Q: What does evGW0@r2SCAN give for Al5AsSb4 in I-4?
A: The computed minimum direct band gap is 2.319 eV.

Q: What does rev-vdW-DF2 give for Bi2In2Sb2S9 in C2/m?
A: The computed minimum direct band gap is 0.650 eV.